Computed values

## aqueous Si-Ge scission with F⁻ as the etching species (SiH2(OH)-GeH3 cluster for SiGe), 1 M etchant, 3 more waters treated explicitly, associative channel
ωB97M-V/C-PCM//B3LYP-D4 results
remark: this method missed its lab check
Gibbs energy of the reactant complex relative to the separated reactants (25 °C): 21.3 kJ/mol
Gibbs energy of the first intermediate relative to the separated reactants (adduct, 25 °C): 22.0 kJ/mol
Gibbs energy of the second transition state relative to the separated reactants (Si-Ge breaks, 25 °C): 21.3 kJ/mol
Gibbs energy of the second intermediate relative to the separated reactants (with the bond broken and a new group on the center, 25 °C): 10.4 kJ/mol
Gibbs energy of the third transition state relative to the separated reactants (H transfer, 25 °C): 14.7 kJ/mol
Gibbs energy of the product complex relative to the separated reactants (25 °C): -54.1 kJ/mol

## rupture of the Si–N linkage upon H2PO4⁻ attack on Si(NH2)2(OH)–NHSiH3 (a molecular model of silicon nitride) in aqueous media, 1 M etchant, 3 more waters treated explicitly, associative channel
ωB97M-V/C-PCM//B3LYP-D4 results
remark: this method missed its lab check
Gibbs energy of the reactant complex relative to the separated reactants (25 °C): 18.2 kJ/mol
Gibbs energy of the first transition state relative to the separated reactants (Si-O forms and H transfer, 25 °C): 49.9 kJ/mol
Gibbs energy of the first intermediate relative to the separated reactants (adduct, 25 °C): -20.2 kJ/mol
Gibbs energy of the second transition state relative to the separated reactants (H transfer, 25 °C): 8.3 kJ/mol
Gibbs energy of the second intermediate relative to the separated reactants (adduct, 25 °C): 2.3 kJ/mol
Gibbs energy of the product complex relative to the separated reactants (25 °C): -24.7 kJ/mol

## oxidation of the Si–H bond in Si(OH)3-H by HO2⁻ in water, multistep oxidation in 1 M etchant with 3 extra explicit solvent waters
ωB97M-V/SMD//B3LYP-D4 results
remark: this method missed its lab check
Gibbs energy of the reactant complex relative to the separated reactants (25 °C): -9.5 kJ/mol
Gibbs energy of the first transition state relative to the separated reactants (Si-O forms, 25 °C): 15.2 kJ/mol
Gibbs energy of the intermediate relative to the separated reactants (adduct, 25 °C): 3.2 kJ/mol
Gibbs energy of the product complex relative to the separated reactants (25 °C): -451.9 kJ/mol

## rupture of the Si–N linkage upon OH⁻ attack on Si(NHSiH3)2(OH)–NHSiH3 (a molecular model of silicon nitride) in aqueous media, 1 M etchant, 3 more waters treated explicitly, associative channel
PBE0-D3(BJ)/SMD//B3LYP-D4 results
remark: this method missed its lab check
Gibbs energy of the reactant complex relative to the separated reactants (25 °C): -10.3 kJ/mol
Gibbs energy of the first transition state relative to the separated reactants (Si-O forms, 25 °C): 52.9 kJ/mol
Gibbs energy of the first intermediate relative to the separated reactants (adduct, 25 °C): 28.7 kJ/mol
Gibbs energy of the second transition state relative to the separated reactants (H transfer, 25 °C): 52.3 kJ/mol
Gibbs energy of the second intermediate relative to the separated reactants (adduct, 25 °C): 55.0 kJ/mol
Gibbs energy of the product complex relative to the separated reactants (25 °C): -35.3 kJ/mol

## silicon nitride wet-etch step in which aqueous HF with H3PO4 breaks the Si-N bond of the model cluster Si(NH2)2(OH)-NHSiH3, 3 additional explicit water molecules, 1 M preassociated etchant, associative pathway
ωB97M-V/C-PCM//B3LYP-D4 results
remark: this method missed its lab check
Gibbs energy of the reactant complex relative to the separated reactants (25 °C): 24.1 kJ/mol
Gibbs energy of the first intermediate relative to the separated reactants (adduct, 25 °C): -68.7 kJ/mol
Gibbs energy of the second transition state relative to the separated reactants (Si-O forms, 25 °C): -39.6 kJ/mol
Gibbs energy of the second intermediate relative to the separated reactants (adduct, 25 °C): -55.8 kJ/mol
Gibbs energy of the third intermediate relative to the separated reactants (adduct, 25 °C): -94.0 kJ/mol
Gibbs energy of the fourth transition state relative to the separated reactants (Si-N breaks, 25 °C): -72.2 kJ/mol

## aqueous-phase Si–O bond scission in the SiO2 cluster model Si(OH)F2-OSiH3 by CH3COOH, 1 M etchant, 3 more waters treated explicitly, associative channel
ωB97M-V/C-PCM//B3LYP-D4 results
remark: this method missed its lab check
Gibbs energy of the reactant complex relative to the separated reactants (25 °C): 19.2 kJ/mol
Gibbs energy of the intermediate relative to the separated reactants (adduct, 25 °C): 50.5 kJ/mol
Gibbs energy of the second transition state relative to the separated reactants (Si-O breaks and 2 H transfers, 25 °C): 75.9 kJ/mol
Gibbs energy of the product complex relative to the separated reactants (25 °C): 68.2 kJ/mol

## reaction of H3O⁺(aq) with the SiCN model cluster Si(NH2)3-NHSi(CH3)3 that hydrolyzes the Si–N bond, 1 M etchant, 3 more waters treated explicitly, associative channel
ωB97M-V/C-PCM//B3LYP-D4 results
remark: this method missed its lab check
Gibbs energy of the reactant complex relative to the separated reactants (25 °C): -33.5 kJ/mol
Gibbs energy of the first transition state relative to the separated reactants (Si-O forms, 25 °C): -16.8 kJ/mol
Gibbs energy of the first intermediate relative to the separated reactants (adduct, 25 °C): -18.0 kJ/mol
Gibbs energy of the second transition state relative to the separated reactants (H transfer, 25 °C): -0.5 kJ/mol
Gibbs energy of the second intermediate relative to the separated reactants (adduct, 25 °C): -5.1 kJ/mol
Gibbs energy of the third transition state relative to the separated reactants (2 H transfers, 25 °C): -5.8 kJ/mol

## aqueous-phase oxidation of GeH(SiH3)(OH)-SiH3 (a cluster representing SiGe) at the Ge-Si bond by the HO2⁻ ion, multistep oxidation in 1 M etchant with 3 extra explicit solvent waters
PBE0-D3(BJ)/SMD//B3LYP-D4 results
remark: this method missed its lab check
Gibbs energy of the reactant complex relative to the separated reactants (25 °C): 19.8 kJ/mol
Gibbs energy of the intermediate relative to the separated reactants (with the bond whole, 25 °C): 8.2 kJ/mol
Gibbs energy of the second transition state relative to the separated reactants (Ge-O forms, Ge-Si breaks and O-O breaks, 25 °C): 28.6 kJ/mol
Gibbs energy of the product complex relative to the separated reactants (25 °C): -433.1 kJ/mol

## aqueous cleavage of the Ga-O bond of Ga(OH)2(H2O)-OZn(OH)(H2O)2 (a cluster model of an oxide of In, Ga, Zn or Sn, such as IGZO or ITO) by OH⁻, hydrolysis reaction, 3 additional explicit waters, etchant concentration 1 mol/L
LC-ωPBE-D3(BJ)/SMD//B3LYP-D4 results
remark: this method missed its lab check; includes the metal's uptake of water; the metal may hold too few waters; forms with a further bridge, which can be much lower, were left out
Gibbs energy of the reactant complex relative to the separated reactants (25 °C): -24.9 kJ/mol
Gibbs energy of the transition state relative to the separated reactants (Ga-O breaks, 25 °C): 15.1 kJ/mol
Gibbs energy of the product complex relative to the separated reactants (25 °C): -14.2 kJ/mol

## the aqueous cleavage of the Ta-N bond of TaO(OH)2-NHTaO(OH)2 (a cluster model of the oxidised surface of a nitride of Ta) by HF, 3 further explicit waters, etchant at 1 mol/L, a path on which the metal first binds the new group
PBE0-D3(BJ)/SMD//B3LYP-D4 results
remark: this method missed its lab check; includes the metal's uptake of water; the metal may hold too few waters; forms with a further bridge, which can be much lower, were left out
Gibbs energy of the reactant complex relative to the separated reactants (25 °C): -72.0 kJ/mol
Gibbs energy of the first transition state relative to the separated reactants (Ta-F forms and H transfer, 25 °C): 22.1 kJ/mol
Gibbs energy of the intermediate relative to the separated reactants (with the bond whole and a new group other than water on the metal, 25 °C): -61.6 kJ/mol
Gibbs energy of the second transition state relative to the separated reactants (Ta-N breaks, 25 °C): 58.7 kJ/mol
Gibbs energy of the product complex relative to the separated reactants (25 °C): -165.0 kJ/mol

## Si-N bond-breaking reaction in wet etching of silicon nitride (modeled as a Si(NHSiH3)2(OH)-NHSiH3 cluster) by aqueous OH⁻ with N(CH3)4⁺, 3 additional explicit water molecules, 1 M preassociated etchant, associative pathway
PBE0-D3(BJ)/SMD//B3LYP-D4 results
remark: this method missed its lab check
Gibbs energy of the reactant complex relative to the separated reactants (25 °C): -17.3 kJ/mol
Gibbs energy of the first transition state relative to the separated reactants (Si-O forms, 25 °C): 45.9 kJ/mol
Gibbs energy of the first intermediate relative to the separated reactants (adduct, 25 °C): 20.1 kJ/mol
Gibbs energy of the second transition state relative to the separated reactants (H transfer, 25 °C): 45.3 kJ/mol
Gibbs energy of the second intermediate relative to the separated reactants (adduct, 25 °C): 43.9 kJ/mol
Gibbs energy of the product complex relative to the separated reactants (25 °C): -38.9 kJ/mol

## the aqueous oxidation of the Ge-Te bond of GeH2(OH)-TeGeH3 (a cluster model of GeTe) by Br2, 3 further explicit waters, etchant at 1 mol/L, multistep oxidation
ωB97M-V/SMD//B3LYP-D4 results
remark: this method missed its lab check
Gibbs energy of the reactant complex relative to the separated reactants (25 °C): 42.5 kJ/mol
Gibbs energy of the intermediate relative to the separated reactants (with the bond whole, 25 °C): -55.2 kJ/mol
Gibbs energy of the product complex relative to the separated reactants (25 °C): -137.5 kJ/mol

## reaction of the SiGe model cluster Ge(SiH3)(OH)2-SiH3 with OH⁻ and N(CH3)4⁺ in water that breaks the Ge–Si bond, 3 additional explicit water molecules, 1 M preassociated etchant, associative pathway
ωB97M-V/SMD//B3LYP-D4 results
remark: this method missed its lab check
Gibbs energy of the reactant complex relative to the separated reactants (25 °C): -0.6 kJ/mol
Gibbs energy of the first transition state relative to the separated reactants (Ge-O forms and 2 H transfers, 25 °C): 30.2 kJ/mol
Gibbs energy of the first intermediate relative to the separated reactants (adduct, 25 °C): 13.6 kJ/mol
Gibbs energy of the second transition state relative to the separated reactants (Ge-Si breaks, 25 °C): 61.9 kJ/mol
Gibbs energy of the second intermediate relative to the separated reactants (with the bond broken and a new group on the center, 25 °C): 53.7 kJ/mol
Gibbs energy of the third transition state relative to the separated reactants (H transfer, 25 °C): 67.5 kJ/mol

## aqueous GaCl2(H2O)-PH2 + HCl reaction (Ga–P cleavage, GaP cluster model), with 3 extra waters treated explicitly, 1 mol L⁻¹ preassembled etchant, metal first coordinates the incoming group
PBE0-D3(BJ)/SMD//B3LYP-D4 results
remark: this method missed its lab check; includes the metal's uptake of water; the metal may hold too few waters
Gibbs energy of the reactant complex relative to the separated reactants (25 °C): 2.9 kJ/mol
Gibbs energy of the first transition state relative to the separated reactants (H transfer, 25 °C): 22.8 kJ/mol
Gibbs energy of the first intermediate relative to the separated reactants (with the bond whole and no new group other than water on the metal, 25 °C): 3.0 kJ/mol
Gibbs energy of the second transition state relative to the separated reactants (Ga-Cl forms, 25 °C): 20.9 kJ/mol
Gibbs energy of the second intermediate relative to the separated reactants (with the bond whole and a new group other than water on the metal, 25 °C): -11.8 kJ/mol
Gibbs energy of the product complex relative to the separated reactants (25 °C): -30.5 kJ/mol

## cleavage of the Si–Cl bond in the SiH(SiH3)2–Cl cluster model of halogen-etched silicon by HF2⁻ in aqueous solution, 1 M etchant, 3 more waters treated explicitly, associative channel
DLPNO-CCSD(T)/CBS//B3LYP-D4 plus ωB97M-V/SMD solvation results
remark: this method missed its lab check
Gibbs energy of the reactant complex relative to the separated reactants (25 °C): 22.3 kJ/mol
Gibbs energy of the intermediate relative to the separated reactants (adduct, 25 °C): -3.8 kJ/mol
Gibbs energy of the product complex relative to the separated reactants (25 °C): -22.8 kJ/mol

## aqueous Y(OH)F(H2O)-OY(OH)2(H2O) + HCl reaction (Y–O cleavage, Y2O3 cluster model), with 3 extra waters treated explicitly, 1 mol L⁻¹ preassembled etchant, metal first coordinates the incoming group
ωB97M-V/C-PCM//B3LYP-D4 results
remark: this method missed its lab check; includes the metal's uptake of water; the metal may hold too few waters; forms with a further bridge, which can be much lower, were left out
Gibbs energy of the reactant complex relative to the separated reactants (25 °C): -147.2 kJ/mol
Gibbs energy of the first transition state relative to the separated reactants (Y-Cl forms, 25 °C): -140.3 kJ/mol
Gibbs energy of the intermediate relative to the separated reactants (with the bond whole and a new group other than water on the metal, 25 °C): -202.6 kJ/mol
Gibbs energy of the second transition state relative to the separated reactants (Y-O breaks, 25 °C): -129.2 kJ/mol
Gibbs energy of the product complex relative to the separated reactants (25 °C): -137.3 kJ/mol